DFT results

r2SCAN+rVV10 predicts that Pca2₁ ZrO2 ((001) film, +2% biaxial strain, homogeneous switching via Pbcm with O crossing the cation planes) (remark: this method missed its lab check; real films switch at far lower fields) has an intrinsic coercive field from the path's steepest slope (forward) of 13.4 MV/cm and an intrinsic coercive field from the path's steepest slope (backward) of 13.4 MV/cm.
GGA-PBEsol predicts that layered hexagonal phase of GaN with a lanthanum cation fraction of 33.3%, constrained to stay flat (εxx = εyy = +2% referred to the wurtzite phase's (0001) plane, one SQS realization, Ga32La16N48) (remark: not checked against measurements) has a lattice constant a of 3.500 Å and a lattice constant c of 5.576 Å.
scalar-relativistic r2SCAN gives an isolated pair of neutral Ga and As atoms (lowest electronic state found, spin-unrestricted) an expectation value of S² (0.6 Å apart) of 0.00, an expectation value of S² (0.7 Å apart) of 2.01, an expectation value of S² (0.8 Å apart) of 0.00, an expectation value of S² (0.9 Å apart) of 0.00, an expectation value of S² (1 Å apart) of 0.00 and an expectation value of S² (1.1 Å apart) of 0.00.
r2SCAN on HSE06 geometries gives N_Si in beta-Si3N4 (charge +2, spin 1/2, about Cs symmetry, nucleus: Si with 4 N at 1.72 to 1.73 Å, 1.72 Å from the atom with the most spin, the lower in isotropic coupling's size of 2 such) (remark: the isotropic part lacks core polarization) an isotropic ²⁹Si hyperfine coupling a of 30.9 MHz and an axial ²⁹Si hyperfine coupling b (A∥ = a + 2b) of 0.69 MHz.
TASK on r2SCAN geometries gives β-Ga2O3 (C2/m) with Y on 4.17% of the Ga sites (1.6×10²¹ cm⁻³) (periodic array of neutral dopants, site beside 6 O, at the undoped r2SCAN lattice, site symmetry m, no spin-orbit coupling) (remark: the same calculation in HSE06 missed its lab check) a calculated change in the band gap on doping (between the host-like band edges) of 0.165 eV.
harmonic transition-state theory on rev-vdW-DF2 gives the reaction MoH2* → MoH* + H* on Si-terminated hexagonal MoSi2(10-11) (remark: this method missed its lab check on barriers; the surface itself rearranges; an adsorbed atom has sunk below the surface; the barrier may be far too high, as the path may not begin at the reactant's lowest pose) a log10 of the forward rate constant in s⁻¹ (200 °C) of 9.3, a log10 of the forward rate constant in s⁻¹ (300 °C) of 10.1 and a log10 of the forward rate constant in s⁻¹ (400 °C) of 10.6.
optB88-vdW//r2SCAN+rVV10 gives the reaction O-H* + Ru(EtCp)2 → O-Ru(EtCp)* + EtCpH (Ru(EtCp)2 = bis(ethylcyclopentadienyl)ruthenium) at a full inhibitor layer of HCOOH (bound by HCOOH + OH* → CHO2* + H2O; 4.1 per nm²), less one molecule per cell, on amorphous SiO2 surface with an OH density of 4.1 nm⁻² (slab cell with a surface area of 1.45 nm²) (remark: not checked against measurements; from a constrained structure, not a true saddle; one patch of a glass that a learned potential made; the slab has a lower form) a transition-state energy (relative to the separated reactants) of 1.67 eV and an activation barrier (from the adsorbed state) of 2.70 eV.
r2SCAN+rVV10//rev-vdW-DF2 predicts that the reaction Rh(C2H4)2(Cp)* → Rh(cyclo[CCHCHCHCH])(C2H4)2* + H* on Rh(211) precovered with 15.7 H per nm² (lateral cell area: 1.78 nm²) (remark: the same calculation in rev-vdW-DF2 missed its lab check on clean surfaces' barriers; the clean surface was searched harder than the layer; the slab's lower magnetic state isn't used; it binds differently on the clean surface; the clean surface's value is doubtful) has an energy of the transition state less that on the clean surface, both relative to the gas of 2.36 eV.
r²SCAN predicts that an O atom (bonded to 1 In and 2 Ga; 3.70 Å from the defect) at an O vacancy holding one H (charge +1; as H on metal; the missing O was bonded to 1 In, 2 Ga and 1 Zn; nearest metals Ga at 1.9 Å, Zn at 2.1 Å, In at 2.3 Å, Ga at 2.5 Å and Ga at 2.9 Å) in amorphous InGaZnO4 (remark: such values missed their lab check; a learned potential made the glass) has a quadrupole coupling C_Q of ¹⁷O of 5.89 MHz and a field-gradient asymmetry η of 0.24.
ωB97M-V//ωB97X-D3(BJ) predicts that the gas-phase dissociation AlMe(OH)2⁺ → AlMe(OH)⁺ + OH (remark: not checked against measurements) has a dissociation energy at 0 K of 2.29 eV.
scalar-relativistic MP2 gives an isolated neutral Sc–Re atom pair (lowest state found, impact parameter b = 0, vs. Ecm) (remark: not checked against measurements; lacks spin-orbit coupling, which matters here; far from CCSD(T), as second order isn't enough) a distance of closest approach (at 3 eV) of 1.546 Å, a distance of closest approach (at 10 eV) of 1.430 Å and a distance of closest approach (at 30 eV) of 1.269 Å.
rev-vdW-DF2 gives the rearrangement of adsorbed Ta(NH)F3 to adsorbed Ta(HF)NF2 on the N-terminated (10-11) surface of ε-TaN (remark: a lower path, on which other bonds change too, may exist; the barrier may be too low, as DFT didn't follow the whole path; a much lower path may exist) a N-H distance in the transition state (breaking bond) of 1.45 Å, a F-H distance in the transition state (forming bond) of 1.11 Å, a magnitude of the transition state's imaginary frequency (rigid slab) of 590 cm-1, a net Bader charge on the adsorbate in the transition state of -0.62 e and a zero-point correction to the forward barrier of -0.16 eV.
HSE06 on r2SCAN+rVV10 geometries gives wurtzite GaN alloyed with Gd at 16.7% of the cation sites ((0001) thin film, 0% epitaxial strain, one Ga40Gd8N48 SQS supercell, lowest unconstrained path found for ferroelectric switching of 48 f.u.) (remark: not checked against measurements) a switching barrier of 85.2 meV per formula unit.
ωB97X-D3(BJ) predicts that the gas-phase protolysis Ru(C2H5)Cp(CO)2 + H2O2 → Ru(OOH)Cp(CO)2 + C2H6 has a Ru-C distance (reacting bond in the first reactant) of 2.13 Å, a Ru-C Mayer bond order (reacting bond in the first reactant) of 0.91, a Hirshfeld charge on the Ru in the first reactant of 0.33 e, a H-O distance (reacting bond in the second reactant) of 0.97 Å and a H-O Mayer bond order (reacting bond in the second reactant) of 0.98.
DD-PBE0 gives a single O2 molecule in an interstitial position in amorphous 1:1 Ga-Zn oxide (at a void-edge site hosting molecular O2 (S = 1) at q = 0, neither O coordinated to a metal) (remark: a learned potential made the glass; not checked against measurements, and a related check on crystals missed; one site in one model) a transition level below conduction band (0/-1) of 1.18 eV.
ωB97X-D3(BJ) predicts that gaseous Nb(vinyl)Cl4⁻ (doublet, anion of: tetrachloro(vinyl)niobium) has a Nb-C distance (center to ligand) of 2.119 Å, a shortest Nb-Cl distance (center to ligand) of 2.332 Å, a longest Nb-Cl distance (center to ligand) of 2.415 Å, a smallest C-Nb-Cl angle of 87 degrees, a largest C-Nb-Cl angle of 115 degrees and a smallest Cl-Nb-Cl angle of 90 degrees.